Computed values

orthorhombic Hf₀.₅Zr₀.₅O₂(100) slab supported on non-crystalline SiO₂, Hf atom (bonded to 6 O at 2.07 to 2.32 Å; 1.9 Å from the defect's centre; 1.4 Å into the orthorhombic Hf0.5Zr0.5O2 from the interface) at an O vacancy (charge 0; 0.4 Å into the orthorhombic Hf0.5Zr0.5O2 from the interface) in a stack | HSE06 ΔSCF (remark: atoms' shifts narrowly missed their lab check; one small model of the interface; the alloy is an ordered stand-in; the frozen core made Hf's shifts 21% too large in test molecules) | core-level Hf 4f binding-energy shift (relative to the mean line inside the orthorhombic Hf0.5Zr0.5O2 without the defect): -0.74 eV
amorphous SiO₂ with a monoclinic HfO₂(001) overlayer, Hf atom (bonded to 6 O at 1.95 to 2.23 Å and 1 H at 2.43 Å; bonded to the added H; 1.1 Å into the monoclinic HfO2 from the interface) at interstitial H (charge -1; 0.8 Å into the amorphous SiO2 from the interface) in a stack | HSE06 ΔSCF (remark: atoms' shifts narrowly missed their lab check; one small model of the interface; the frozen core made Hf's shifts 21% too large in test molecules) | Hf 4f BE shift vs. the same atom without the defect: -0.41 eV
monoclinic HfO2 (space group P21/c), N on O's site next to interstitial H, charge +2, on the O site with 3 Hf at 2.04 to 2.14 Å, atom: Hf with 6 O at 2.08 to 2.21 Å and 1 N at 2.27 Å, 2.3 Å from the defect | r2SCAN ΔSCF (remark: such values missed their lab check, which had only other elements; the frozen core may make Hf's shifts 10 to 20% too large) | Hf 4f core-level shift relative to the perfect crystal: 0.39 eV | initial-state contribution to the Hf 4f core-level shift relative to the perfect crystal: 0.42 eV | final-state relaxation contribution to the Hf 4f BE shift from the perfect-lattice value: -0.03 eV
TiN(001)–monoclinic HfO₂(010)–TiN(001) sandwich structure, Hf atom (bonded to 5 O at 2.06 to 2.28 Å, 1 F at 2.10 Å and 1 N at 2.45 Å; bonded to the added F; 2.6 Å into the monoclinic HfO2(010) from the electrode's outer plane) at F on O's site (2.1 Å into the monoclinic HfO2(010) from the electrode's outer plane) in a stack | r2SCAN ΔSCF (remark: atoms' shifts narrowly missed their lab check; one small model of the interface; the stack has a lower, rebuilt form; includes a wider rearrangement of the stack; atoms move off their sites; without the defect, a final state screened by an electron from the metal, up to 1 eV under the poorly screened one; a final state screened by an electron from the metal, up to 1 eV under the poorly screened one; the frozen core made Hf's shifts 21% too large in test molecules) | Hf 4f BE shift vs. the same atom without the defect: 0.41 eV